Simulation summary

According to DFT (PBEsol), AlZn₂Cu (space group P4mm) has a density of 6.70 g cm⁻³, an energy above the lowest-energy combination of other phases of 81 meV/atom and a N(E_F) of 0.33 per eV per atom.